* 2×1-reconstructed Si(001) with all other surface sites terminated by H, reaction Ge2H5* + H* → GeH2* + GeH4(g) (elimination from an adsorbed fragment; the group's GeH3 leaves with the other site's H, and its Ge atom bonds to that site) at the two atoms of one dimer (Ge-Ge2H5 and Ge-H), simulation box cross-sectional area: 2.36 nm2: RPBE//r2SCAN+rVV10 (remark: not checked against measurements; other bonds change too) ΔE_rxn (to separated products) 1.16 eV, E_adsorbed products − E_reactants, before desorption 1.36 eV, energy required to desorb the gaseous product -0.19 eV
* Mg at the coincidence-site-lattice interface Rh(111)/bcc Ta(110), most stable site, one solute atom per 0.75 nm², matched at 6:5 surface cells, rotated by 19.5°, Ta strained by -0.4% and -2.4%: r2SCAN meta-GGA (remark: an idealized interface, with no sites tried inside the Ta) d_min(Mg-Rh) at the Mg solute 2.68 Å, atoms-in-molecules (AIM) charge of the Mg solute atom 1.61 e, V_Vor(Mg solute) 14.3 Å³
* amorphous indium gallium zinc oxide with an atomic ratio of In:Ga:Zn = 3:1:2, O atom (bonded to 3 In and 1 Ga; 3.05 Å from the defect) at an O vacancy holding one H (charge -1; as H on metal; the missing O was bonded to 1 In and 2 Zn; nearest metals Zn at 1.8 Å, In at 1.9 Å, Zn at 1.9 Å, In at 3.1 Å and Ga at 3.5 Å): LAK on r2SCAN geometries (remark: such values missed their lab check; a learned potential made the glass; it may ionize in a larger cell; metals trap two of the electrons, and in HSE06 such forms are almost never as stable as charge +1) C_Q(¹⁷O) 3.16 MHz
* amorphous InGaZnO4, In atom (neighbours O at 2.05, 2.08, 2.13, 2.15 and 2.20 Å; nearest metal Zn at 2.98 Å; 3.14 Å from the defect) at an O vacancy holding one H (charge 0; as H on metal; the missing O was bonded to 1 In, 1 Ga and 2 Zn; nearest metals Zn at 2.0 Å, Zn at 2.0 Å, Ga at 2.5 Å, In at 2.6 Å and Ga at 3.3 Å): r2SCAN meta-GGA (remark: a learned potential made the glass; this form is never the stable one in HSE06) site-projected s spin magnetisation (PAW sphere) 0.002 electrons, l = 1 projected spin population in the atom's PAW augmentation sphere 0.002 electrons, d-projected spin population within the atomic PAW sphere 0.002 electrons
* As dangling bond (back-bonded to two Ga) near the Al₂O₃/As-terminated GaAs(001) interface, 0.7 Å into the GaAs from interface 1, the upper As-terminated (001) face of GaAs against Al2O3, total charge 0, reaction: As• + H2 → As-H + H: RPBE (remark: one path at one site in one model; not checked against measurements) reaction energy referenced to isolated reactants, with the products fully separated 1.95 eV
* H interstitial in amorphous In-Sn-O (In:Sn = 1:1), H in a hydroxyl, charge state q = -1, hydroxyl O attached to Sn at 2.07 Å and to In at 2.27 Å, next O 1.59 Å from this H: r2SCAN meta-GGA (remark: a learned potential made the glass; this method's wavenumbers just missed their lab check) O-H stretching frequency in the harmonic approximation 2895 cm^-1, d(O–H) 1.006 Å, q_Bader(H) 0.62 e
* amorphous In-Zn-O with In:Zn = 5:1, O atom (bonded to 2 In and 1 Zn; 3.96 Å from the defect) at an O vacancy holding two H (charge 0; as two H on metals; the missing O was bonded to 3 In; nearest metals In at 1.8 Å, In at 2.3 Å, In at 2.4 Å, In at 3.1 Å and In at 3.3 Å): LAK on r2SCAN geometries (remark: such values missed their lab check; a learned potential made the glass) C_Q(¹⁷O) -3.34 MHz
* gaseous SnH3(iPr), name: trihydrido(isopropyl)tin: binary-encounter-Bethe (BEB) theory on G0W0 levels//ωB97X-D3(BJ) (remark: not checked against measurements) total electron impact ionisation cross-section at 10 eV 0.0267 Å², total electron impact ionisation cross-section at 12 eV 0.484 Å², total electron impact ionisation cross-section at 15 eV 2.29 Å², total electron impact ionisation cross-section at 20 eV 5.89 Å², total electron impact ionisation cross-section at 30 eV 10.7 Å², total electron impact ionisation cross-section at 50 eV 14.0 Å²
* α-aluminum oxide, substitutional hafnium impurity at the aluminum site complexed with a substitutional lanthanum impurity at the aluminum site, spin-1/2 center with charge 0 and roughly C3 symmetry: DD-PBE0 on HSE06 geometries total spin-up minus spin-down population of the Al atoms 0.02 electrons, total spin-up minus spin-down population of the Hf atoms 0.55 electrons, total spin-up minus spin-down population of the La atoms 0.13 electrons, total spin-up minus spin-down population of the O atoms 0.30 electrons
* amorphous In-Ga-O with In:Ga = 1:1, In atom (bonded to 6 O at 2.03 to 2.23 Å), sample 7, generated by quenching, no defect introduced: LAK on r2SCAN geometries (remark: such values missed their lab check, which had only other elements; a learned potential made the glass; the sign means little, as η is near 1) ¹¹⁵In NMR quadrupolar coupling parameter C_Q 113 MHz
* diffusion of the Si self-interstitial along the coincidence interface of tetragonal WSi2(110) with Ti-terminated TiN(111), matched at 4:9 surface cells, rotated by 0.2°, TiN strained by 1.2% and 0.4%: r2SCAN meta-GGA (remark: this method missed its lab check; an idealized interface) migration barrier in the easiest direction minus the bulk's, plus the segregation energy -1.98 eV
* anatase TiO₂ with 4 Ti replaced by P and 1 Ti vacancy per 16 f.u., lowest-energy configuration found, zero stress: DFT (PBEsol) (remark: the same calculation in r2SCAN+rVV10 missed its lab check; the rutile cell can't hold a distortion that may lower it; these methods wrongly put other TiO2 phases below rutile) energy relative to rutile -16.9 meV per formula unit
* aqueous conversion of [Zr(C6H5O3)(OH)(H2O)4]²⁺ (pentagonal bipyramidal, singlet, ligand bound by 1 carbonyl O and 1 phenolic O) to [Zr(C6H5O3)(OH)(H2O)5]²⁺ (dodecahedral, singlet, ligand bound by 1 carbonyl O and 1 phenolic O), balanced by liquid water; ligand, in any protonation state: maltolate: ωB97M-V/SMD//B3LYP-D4 with 12 explicit outer waters and a learned potential's vibrations (remark: not checked against measurements; unsure by about 10 kJ/mol) standard Gibbs energy difference (products − reactants) at 25 °C 13.0 kJ mol⁻¹
* second transition state (TS2) for breaking the Si-N bond of the Si3N4 model cluster Si(OH)₃-NHSiH₃ with HF in water, 6 further explicit waters, etchant at 1 mol/L, associative path; at this point: Si-N breaks: ωB97M-V/SMD//B3LYP-D4 WBI of the Si–N bond to the leaving group 0.08, intrinsic atomic orbital (IAO) charge on the Si center 1.97 e, IAO atomic charge on the departing N atom -1.01 e
* Ga₂O₃ (amorphous), O atom (bonded to 4 Ga; 3.58 Å from the defect) at an O vacancy (charge +2; the missing O was bonded to 3 Ga; nearest metals Ga at 1.7 Å, Ga at 2.0 Å, Ga at 2.8 Å, Ga at 3.3 Å and Ga at 3.3 Å): HSE06 on r2SCAN geometries (remark: such values missed their lab check; a learned potential made the glass; includes a lasting rearrangement of the glass) C_Q(¹⁷O) 2.07 MHz
* ordered In₀.₂₅Al₀.₇₅As (P4̄3m), substitutional carbon impurity at the arsenic site, ordered alloy, elemental reference states for all atomic chemical potentials: r2SCAN with HSE06 band edges (remark: not checked against measurements) formation energy (E_F = E_g/2) 2.13 eV, favored charge state for the Fermi level at the gap center -1 e
* substitutional C on the Si site near the SiO₂/4H-SiC(112̄0) interface, mixed C/O coordination (1 C, 3 O), 2.0 Å inside a-SiO₂ from interface 2: r2SCAN meta-GGA (remark: one site in one model; includes a wider rearrangement of the stack; its depth differs with its charge; the same calculation in HSE06 missed its lab check) effective U for charge state +1 1.61 eV
* amorphous In-Zn oxide (In:Zn = 2:1), Zn atom (bonded to 4 O; 2.75 Å from the defect) at interstitial H (charge +1; as a hydroxyl; nearest metals In at 2.6 Å, In at 2.6 Å, In at 2.7 Å, Zn at 2.8 Å and Zn at 2.9 Å): LAK on r2SCAN geometries (remark: such values missed their lab check; a learned potential made the glass) zinc-67 quadrupolar coupling C_Q 20.1 MHz
* clean Al(111) surface, band of the symmetric Si-C stretch of CH3 bonded to Si (one mode per cell) at the reacting site after the step SiMe3(NMe2) → SiMe3* + NMe2*, computational cell 1.1 nm² in area: r2SCAN+rVV10 (remark: the product may have lower forms) average length of the stretching bonds 1.884 Å, interatomic force constant along the bond axis, from the Cartesian Hessian 13.3 eV/Å²
* the reaction HCOOH* → CHOH* + O* on Ru(0001) precovered with 2.0 CH2CHCHCH2 per nm², 1.02 nm² cell: rev-vdW-DF2 (remark: this method missed its lab check on clean surfaces' barriers; any barrier to entering the layer is left out) apparent activation barrier, referenced to the gas-phase reactant -0.07 eV
* GaN (gallium nitride), substitutional boron impurity at the gallium site complexed with interstitial beryllium, charge +1, spin 1/2, about Cs symmetry, nucleus: Ga with 4 N at 1.91 to 2.11 Å and 1 Be at 2.54 Å, 3.45 Å from the atom with the most spin, mean of 2 alike: HSE06 hybrid DFT (remark: this charge is never the stable one; the isotropic part lacks core polarization) ⁶⁹Ga isotropic hyperfine coupling 25.0 MHz, axial hyperfine coupling constant b of ⁶⁹Ga (with A∥ = a + 2b) 1.84 MHz
* α-cristobalite SiO2(101) with 4.9 NH2 per nm², etch step (*O)3SiF + H2O(g) → (*O)2SiF(OH) + *OH (H2O breaking the Si-O back bond), 1.63 nm² cell: r2SCAN+rVV10 (remark: the surface is metastable, as it has a lower form) energy of the highest occupied state of the initial slab, referenced to vacuum -5.86 eV, position of the slab's lowest empty level prior to reaction, with the vacuum level set to zero -0.60 eV, outward dipole moment of the cell at the TS relative to the unreacted surface -0.01 e Å
* Mo (molybdenum) (Im3̄m), vacancy-trapped iodine: r2SCAN+rVV10 on rescaled r2SCAN geometries (remark: not checked against measurements; the small cell strains the interstitial, raising its energy) common logarithm of the vacancy content per matrix atom that puts half of the I in I–vacancy complexes at 100 °C -145.9, common logarithm of the vacancy content per matrix atom that puts half of the I in I–vacancy complexes at 400 °C -80.6, common logarithm of the vacancy content per matrix atom that puts half of the I in I–vacancy complexes at 800 °C -50.3
* wurtzite ZnO with Sc on 12.5% of the cation sites and compensating vacancies on 6.25% of the cation sites, stress-free, one quasi-random Zn39Sc6O48 cell: r2SCAN+rVV10 cell length a 3.276 Å, unit-cell dimension along the c axis 5.091 Å
* gaseous GeCl2(NMe2)2, name: dichlorobis(dimethylamino)germane: G0W0@ωB97X-D3(BJ)//ωB97X-D3(BJ) binding energy of the occupied level numbered 7 from the HOMO, degenerate sets counted once 13.1 eV, binding energy of the occupied level numbered 8 from the HOMO, degenerate sets counted once 13.4 eV, binding energy of the occupied level numbered 9 from the HOMO, degenerate sets counted once 13.4 eV, binding energy of the occupied level numbered 10 from the HOMO, degenerate sets counted once 14.2 eV, binding energy of the occupied level numbered 11 from the HOMO, degenerate sets counted once 15.1 eV, binding energy of the occupied level numbered 12 from the HOMO, degenerate sets counted once 15.5 eV
* amorphous Ga-Zn-O with Ga:Zn = 1:2, Zn atom (bonded to 4 O; 3.88 Å from the defect) at an O vacancy holding one H (charge -1; as H on metal; the missing O was bonded to 1 Ga and 3 Zn; nearest metals Zn at 1.8 Å, Zn at 1.9 Å, Ga at 2.3 Å, Zn at 2.4 Å and Zn at 3.3 Å): r2SCAN meta-GGA (remark: such values missed their lab check; a learned potential made the glass; metals trap two of the electrons, and in HSE06 such forms are almost never as stable as charge +1; includes a lasting rearrangement of the glass) zinc-67 quadrupolar coupling C_Q 9.5 MHz, quadrupole asymmetry parameter η 0.67
* bare (101̄0) surface of wurtzite ZnO, etch step *OH + *OH → *O + H2O(g) (H2O forming from OH and a neighbouring OH; once the site has reacted with 2 HF), simulation box with 1.34 nm² in-plane area: HSE06-D3(BJ)//r2SCAN+rVV10 (remark: not checked against measurements; the initial surface may have a lower form) ΔE_r (final state: separated products) 2.23 eV, reaction energy, products adsorbed (before desorption) 0.50 eV
* CH₃CH(CH₃)CH₃* → CH₃C(CH₃)CH₃* + H* on Al/Ru-terminated RuAl(110): rev-vdW-DF2 (remark: this method missed its lab check) E_TS − E_IS, with the adsorbed reactant as initial state 0.87 eV, apparent activation barrier, referenced to the gas-phase reactant 0.29 eV
* otherwise hydrogen-terminated Ge(110) surface, band of the bend of GeH bonded to three Ge (4 modes per cell) at the reacting site before the step GeH3* → GeH* + H2(g) (at two bonded surface atoms (Ge-GeH3 and Ge-H)), computational cell 1.4 nm² in area: DFT (PBEsol) (remark: not checked against measurements) IR intensity per cell from the dynamic dipole normal to the surface 2.0 km/mol
* amorphous indium gallium zinc oxide with an atomic ratio of In:Ga:Zn = 1:2:1, Zn atom (neighbours O at 1.93, 1.93, 2.07, 2.09 and 2.26 Å; nearest metal Ga at 2.93 Å; 2.7 Å from the defect) at interstitial H (charge +1; as a hydroxyl; nearest metals In at 2.6 Å, Zn at 2.7 Å, In at 2.8 Å, Zn at 2.9 Å and In at 3.0 Å): LAK on r2SCAN geometries (remark: such values missed their lab check; a learned potential made the glass) zinc-67 quadrupolar coupling C_Q -23.7 MHz, quadrupole asymmetry parameter η 0.82
* initially unpassivated 4H-SiC(112̄0) with 11.2 nm⁻² adsorbed H, removal of one surface atom as SiH(g), periodic surface cell, 1.07 nm² in area: r2SCAN+rVV10 (remark: not checked against measurements; an upper bound) E_rem, lowest value among the sites found, any ligands sourced from the surface 9.73 eV
* Mo substituting for Co at the coincidence interface of Si-terminated CoSi2(111) with N-terminated WC-type TaN(0001), one solute atom per 0.86 nm², matched at 7:12 surface cells, rotated by 10.9°, TaN strained by -2.2% and -2.2%: DFT (PBEsol) (remark: the same calculation in r2SCAN missed its lab check; an idealized interface, with no sites tried inside the TaN; a lower structure may exist; the clean interface may be only metastable; the conductor would break within itself first; the fracture surfaces are metastable) ΔW_sep per solute atom (Rice-Wang), solute on the TaN fracture surface, negative for embrittlement 0.18 eV